When the gas-phase abstraction Ta((CH3)3CN)(N(CH3)2)3 + OH → Ta((CH3)3CN)(CH3NCH2)(N(CH3)2)2 + H2O is calculated with r2SCAN-D4//ωB97X-D3(BJ) (remark: the same calculation in ωB97M-V missed its lab check on transition metals' reaction enthalpies), the reaction enthalpy at 298 K is -122.3 kJ/mol.

When the gas-phase protolysis Hf(N(CH3)2)4 + (CH3)2NNH2 → Hf(CH3N(CH3)NH)(N(CH3)2)3 + HN(CH3)2 is calculated with PBE0-D3(BJ)//ωB97X-D3(BJ) (remark: the same calculation in ωB97M-V missed its lab check on transition metals' reaction enthalpies), the reaction enthalpy at 298 K is -33.0 kJ/mol.

When the gas-phase oxidative addition of SiH<sub>2</sub>Cl<sub>2</sub> to Ir(Me-amd)(CO)<sub>2</sub>, giving Ir(Me-amd)(SiH<sub>2</sub>Cl)Cl(CO)<sub>2</sub> (Me-amd: N,N'-dimethylacetamidinate) is calculated with ωB97M-V//ωB97X-D3(BJ) (remark: this method missed its lab check on transition metals' reaction enthalpies; the path may end in a higher isomer of the product), the reaction enthalpy at 298 K is -48.6 kJ/mol, the Gibbs energy of reaction at 100 °C and 1 bar is 21.6 kJ/mol, the Gibbs energy of reaction at 200 °C and 1 bar is 40.6 kJ/mol, the Gibbs energy of reaction at 300 °C and 1 bar is 59.4 kJ/mol and the Gibbs energy of reaction at 400 °C and 1 bar is 78.0 kJ/mol.

We ran r2SCAN-D4//ωB97X-D3(BJ) on the gas-phase ligand exchange Co(Me-amd)2 + SiH2Cl2 → Co(Me-amd)Cl + SiH2ClN(C(CH3)(NCH3))(CH3) (Me-amd: N,N'-dimethylacetamidinate) (remark: not checked against measurements) and found that its reaction enthalpy at 298 K is -22.3 kJ/mol.

We ran CCSD(T)//ωB97X-D3(BJ) on the gas-phase ligand exchange CuI + (CH3)2NNH2 → Cu(CH3N(CH3)NH) + HI (remark: the same calculation in ωB97M-V missed its lab check on transition metals' reaction enthalpies) and found that its reaction enthalpy at 298 K is 146.7 kJ/mol.

We ran PBE0-D3(BJ)//ωB97X-D3(BJ) on the gas-phase protolysis SiF2(OH)2 + H2O → SiF(OH)3 + HF and found that its reaction enthalpy at 298 K is 36.2 kJ/mol.

We ran PBE0-D3(BJ)//ωB97X-D3(BJ) on the gas-phase reaction Pt(CH<sub>3</sub>)(OH)(CO)<sub>2</sub> + H<sub>2</sub>O → Pt(OH)<sub>2</sub>(CO)<sub>2</sub> + CH<sub>4</sub> (remark: the same calculation in ωB97M-V missed its lab check on transition metals' reaction enthalpies) and found that its reaction enthalpy at 298 K is 4.6 kJ/mol.

We ran PW6B95-D3(BJ)//ωB97X-D3(BJ) on the gas-phase oxidative addition of CH<sub>3</sub>CH<sub>2</sub>I to Cu(acac) to give Cu(C<sub>2</sub>H<sub>5</sub>)(acac)I (acac: acetylacetonate) (remark: the same calculation in ωB97M-V missed its lab check on transition metals' reaction enthalpies) and found that its reaction enthalpy at 298 K is -62.9 kJ/mol.

We ran PBE0-D3(BJ)//ωB97X-D3(BJ) on the gas-phase silylation reaction NbBr<sub>5</sub> + Si<sub>2</sub>Cl<sub>6</sub> → Nb(SiCl<sub>3</sub>)Br<sub>4</sub> + SiBrCl<sub>3</sub> (remark: not checked against measurements; an atom bridges the metal and another atom in the product) and found that its reaction enthalpy at 298 K is 13.7 kJ/mol.

When the gas-phase protolysis MnCp2 + CH3SH → Mn(CH3S)Cp + CpH is calculated with PW6B95-D3(BJ)//ωB97X-D3(BJ) (remark: the same calculation in ωB97M-V missed its lab check on transition metals' reaction enthalpies; a ground state's spin is unsure), the reaction enthalpy at 298 K is 26.8 kJ/mol.

When the gas-phase reaction AlH(CH<sub>3</sub>)Cl + H<sub>2</sub> → AlH<sub>2</sub>Cl + CH<sub>4</sub> is calculated with PBE0-D3(BJ)//ωB97X-D3(BJ), the reaction enthalpy at 298 K is -8.0 kJ/mol.

We ran CCSD(T)//ωB97X-D3(BJ) on the gas-phase protolysis In(CH3)3 + PH3 → In(CH3)2(PH2) + CH4 and found that its reaction enthalpy at 298 K is -76.1 kJ/mol.